compound, case, theory, remark, minimum C-Cu internuclear distance [Å], Bader charge on the carbon solute [e], "grain boundary expansion relative to the clean boundary, measured along the boundary normal [Å]"
C at the Σ9 (111)/(-1-15)[1-10] asymmetric tilt grain boundary in fcc Cu, "interstitial, 1.0 solute atoms per nm²", DFT-r2SCAN, a lower structure may exist, 2.00, -1.04, 0.08